DFT results

r2SCAN+rVV10 gives Rb3As in P63/mmc a mean Rb Bader volume of 34.5 Å^3 and a mean As Bader volume of 62.9 Å^3.